Within scalar-relativistic ωB97M-V, an isolated neutral Zr–Sb atom pair (lowest electronic state found, unrestricted calculation) (remark: unlike r2SCAN's) is found to have a net number of unpaired spins (0.35 Å apart) of 1 and a net number of unpaired spins (1.8 Å apart) of 1.

an isolated neutral F–Sb atom pair (lowest electronic state found, unrestricted calculation) was studied in scalar-relativistic Hartree-Fock (remark: unlike r2SCAN's), where its net number of unpaired spins (0.4 Å apart) equals 2, its net number of unpaired spins (0.45 Å apart) equals 2 and its net number of unpaired spins (0.5 Å apart) equals 2.

Within scalar-relativistic r2SCAN, an isolated neutral F–Ba atom pair (lowest electronic state found, unrestricted calculation) is found to have a net number of unpaired spins (1.1 Å apart) of 1, a net number of unpaired spins (1.2 Å apart) of 1, a net number of unpaired spins (1.3 Å apart) of 1, a net number of unpaired spins (1.4 Å apart) of 1, a net number of unpaired spins (1.5 Å apart) of 1 and a net number of unpaired spins (1.6 Å apart) of 1.

an isolated neutral Mn–La atom pair (lowest electronic state found, unrestricted calculation) was studied in scalar-relativistic MP2 (remark: unlike r2SCAN's), where its net number of unpaired spins (0.4 Å apart) equals 2, its net number of unpaired spins (0.45 Å apart) equals 2 and its net number of unpaired spins (1.6 Å apart) equals 0.00.

Within scalar-relativistic MP2, an isolated neutral Sc–Mo atom pair (lowest electronic state found, unrestricted calculation) (remark: less sure, as one determinant describes the pair poorly; unlike r2SCAN's) is found to have a net number of unpaired spins (1.8 Å apart) of 1 and a net number of unpaired spins (2 Å apart) of 1.

Within scalar-relativistic Hartree-Fock, an isolated neutral Ga–Pb atom pair (lowest electronic state found, unrestricted calculation) (remark: unlike r2SCAN's) is found to have a net number of unpaired spins (0.35 Å apart) of 1 and a net number of unpaired spins (2 Å apart) of 3.

Within scalar-relativistic MP2, an isolated neutral F–Ti atom pair (lowest electronic state found, unrestricted calculation) (remark: unlike r2SCAN's) is found to have a net number of unpaired spins (1 Å apart) of 1, a net number of unpaired spins (1.4 Å apart) of 1 and a net number of unpaired spins (1.5 Å apart) of 1.

Within scalar-relativistic Hartree-Fock, an isolated neutral Si–Lu atom pair (lowest electronic state found, unrestricted calculation) (remark: unlike r2SCAN's) is found to have a net number of unpaired spins (0.3 Å apart) of 3, a net number of unpaired spins (0.8 Å apart) of 5, a net number of unpaired spins (0.9 Å apart) of 5 and a net number of unpaired spins (2.2 Å apart) of 3.

Within scalar-relativistic MP2, an isolated neutral Cr–Cs atom pair (lowest electronic state found, unrestricted calculation) (remark: unlike r2SCAN's) is found to have a net number of unpaired spins (1.6 Å apart) of 5.

Within scalar-relativistic Hartree-Fock, an isolated neutral Ru–Sb atom pair (lowest electronic state found, unrestricted calculation) (remark: unlike r2SCAN's) is found to have a net number of unpaired spins (1.8 Å apart) of 5.

an isolated neutral Cr–Ag atom pair (lowest electronic state found, unrestricted calculation) was studied in scalar-relativistic r2SCAN (remark: spin-contaminated, so the true ground state's may differ), where its net number of unpaired spins (0.25 Å apart) equals 1.

an isolated neutral Tc–W atom pair (lowest electronic state found, unrestricted calculation) was studied in scalar-relativistic LDA (remark: unlike r2SCAN's), where its net number of unpaired spins (0.8 Å apart) equals 1.

Within scalar-relativistic r2SCAN, an isolated neutral K–Bi atom pair (lowest electronic state found, unrestricted calculation) is found to have a net number of unpaired spins (0.7 Å apart) of 4, a net number of unpaired spins (0.8 Å apart) of 4, a net number of unpaired spins (0.9 Å apart) of 2, a net number of unpaired spins (1 Å apart) of 0.00, a net number of unpaired spins (1.1 Å apart) of 0.00 and a net number of unpaired spins (1.2 Å apart) of 0.00.

Within scalar-relativistic LDA, an isolated neutral Xe–Tl atom pair (lowest electronic state found, unrestricted calculation) (remark: unlike r2SCAN's) is found to have a net number of unpaired spins (0.8 Å apart) of 3.

Within scalar-relativistic ωB97M-V, an isolated neutral Cs–La atom pair (lowest electronic state found, unrestricted calculation) (remark: unlike r2SCAN's) is found to have a net number of unpaired spins (2.8 Å apart) of 2 and a net number of unpaired spins (3 Å apart) of 2.

Within scalar-relativistic r2SCAN, an isolated neutral Nb–Te atom pair (lowest electronic state found, unrestricted calculation) is found to have a net number of unpaired spins (0.8 Å apart) of 1, a net number of unpaired spins (0.9 Å apart) of 1, a net number of unpaired spins (1 Å apart) of 1, a net number of unpaired spins (1.1 Å apart) of 1, a net number of unpaired spins (1.2 Å apart) of 1 and a net number of unpaired spins (1.3 Å apart) of 1.